- SF6 adsorbed at the bare (110) facet of In0.5Ga0.5As, coverage 0.69 per nm², intact: r2SCAN+rVV10 (remark: the alloy is an ordered stand-in; at best metastable, as a reacted form is lower in r2SCAN+rVV10) shortest nonbonded distance from adsorbate F to surface In 2.83 Å, largest change in S-F bond length on adsorption 0.024 Å